DFT results

Within LAK on r²SCAN geometries, an In atom (bonded to 6 O; 3.29 Å from the defect) at interstitial H (charge +1; as a hydroxyl; nearest metals Ga at 2.3 Å, Ga at 2.5 Å, Ga at 2.6 Å, Ga at 2.7 Å and Ga at 2.9 Å) in amorphous In-Ga oxide (In:Ga = 1:5) (remark: such values missed their lab check, which had only other elements; a learned potential made the glass) is found to have a ¹¹⁵In NMR quadrupolar coupling parameter C_Q of 215 MHz.

Within ωB97M-V/SMD//B3LYP-D4, oxidation of the Ge-Ge bond of cluster-model germanium, GeH(OH)2-GeH3, by H2O2 with added NH3 in water (+3 explicit H2O, [preassociated etchant] = 1 M, stepwise oxidation) (remark: this method missed its lab check; the change with temperature is unreliable; ωB97M-V's barriers for Ge and SiGe are far above those from measured etch rates) is found to have a Gibbs free energy barrier at 80 °C (largest rise from the reactants or any preceding minimum) of 121.2 kJ mol⁻¹ and a log10(k_Eyring/s⁻¹) per bond at 80 °C with 1 mol/L pre-associated etchant of -5.1.

The N_{i}–N_{C} complex in 4H-SiC (space group P63mc) (lowest-energy structure taken separately for each charge) was studied in HSE (remark: the pair may not be bound; not checked against measurements), where its transition level ε(2+/+) measured from the VBM equals 0.38 eV, its pressure coefficient of ε(+2/+1) − E_V equals 4 meV/GPa and its pressure derivative of the (+2/+1) level depth below the conduction-band minimum equals -1 meV/GPa.

bulk SiGe (F-43m) in which 3.12% of the germanium sites are occupied by zinc (impurity density 7.3×10²⁰ cm⁻³) (ordered alloy supercell, periodic charge-neutral doping, pristine r2SCAN lattice constants, SOC not included) was studied in HSE06 on r²SCAN geometries (remark: this method missed its lab check; the band is ill-defined at some k-points), where its hole Drude effective mass equals 0.356 m_0 and its intraband plasma frequency equals 2.38 eV.